Computed values

We ran HSE12s on a (100)-oriented tetragonal FeCoPt4Ni2 surface (I4/mmm) (7.6 Å thick film) and found that its DOS within ~0.2 eV of EF is 0.310 states/eV per atom, its DOS spin polarization near EF is -43.50 % and its largest atomic spin magnetic moment is 3.803 μB.

We ran HISS on a (001)-oriented orthorhombic HfCoAl2 surface (Cmcm) (16.5 Å thick film) and found that its work function φ is 4.00 eV.

We ran r²SCAN+D4 on a Cl-for-As substitution in chalcopyrite cadmium silicon diarsenide (1/16 substitution) and found that its theoretical widest band gap in the vicinity of the Fermi level is 0.752 eV and its theoretical energy gap between occupied and unoccupied states is 0.752 eV. Measurements on undoped CdSiAs2 (I-42d) find a band gap of 1.6 eV.

We ran DFT-HSE06 on a (10-10)-oriented rhombohedral InNiF6 surface (R-3) (4.4 Å thick film) and found that its largest atomic spin magnetic moment is 2.197 μB.

We ran DFT-HSE06 on a (0001) surface slab of CoPd (film thickness ~8 Å, {111}-oriented with respect to the parent cubic axes, Ru in place of the outermost Pd) and found that its DOS within ~0.2 eV of EF is 0.571 states/eV per atom, its DOS spin polarization near EF is -46.26 % and its largest atomic spin magnetic moment is 2.194 μB.

We ran DFT-HSE06 on a Li-for-Mg substitution (14-fold site) in tetragonal BaMg6Sn2 (P4/mmm) (1/24 substitution) and found that its DOS within ~0.4 eV of EF is 0.272 states/eV per atom.

When neutral C in an interstitial position in orthorhombic Nb12InSb3 (Pmmm) (supercell size: 32 atoms, reference: pure elements) is calculated with PET-OMAD-S (machine-learned potential), the formation enthalpy is 1.89 eV.

We ran DFT-HSE06 on a Mo-for-Nb substitution in cubic NbVF6 (Fm-3m) (1/4 substitution) (remark: not the ground state) and found that its total spin magnetic moment of the cell is 11 μB and its largest atomic spin magnetic moment is 2.624 μB.